Computed values

- NiCoP2S6 in C2: r²SCAN+rVV10 mean Ni Bader volume 10.5 Å³, mean Co Bader volume 10.8 Å³, mean P Bader volume 10.9 Å³, mean S Bader volume 24.0 Å³
- TiNiAu2 in Pmmn: DFT-r2SCAN nearest-neighbour bond length d(Ti–Au) 2.69 angstrom, nearest-neighbour bond length d(Ti–Ni) 2.69 angstrom